Calculated properties

orthorhombic Co2MgCa2 [Immm, #71]
functional: r²SCAN
remark: doubtful: it relaxed to a cell whose proportions differ from the given one's by over 8%
magnetic moment: 0.52 μ_B/atom

orthorhombic Al3GaP3Sb [Amm2, #38]
functional: PBEsol
GH: 40.80 GPa
VRH Young's modulus: 103.3 GPa
maximum phonon frequency at Γ (simulation cell): 427.8 cm-1
Hill-averaged Poisson ratio: 0.266
calculated Vickers hardness (empirical relation): 6.160 GPa
speed of sound (longitudinal, polycrystalline): 6.145 km/s

monoclinic CdCa4SrSe6 [C2/m, #12], -1.2% biaxial strain in the (010) plane
functional: mBEEF
atomic volume: 26.7 Å³/atom

trigonal Cr2CaAs2 [P-3m1, #164]
functional: HSE06
remark: not the ground state
heat of formation: -0.68 eV/atom

tetragonal VCa2O4 [I4/mmm, #139]
functional: PBEsol
theoretical VBM–CBM gap: 0.00 eV

triclinic C2BrNO [P-1, #2], at 1.5 GPa
functional: DD-PBE0
theoretical direct gap Eg,dir: 5.965 eV

Ag7Sn [Fm-3m]
functional: HSE12
atomic volume: 18.3 Å³/atom

Cs2ScAlTe4 [C2], +3% biaxial strain in the (001) plane
functional: r²SCAN
atomic volume: 46.1 Å³/atom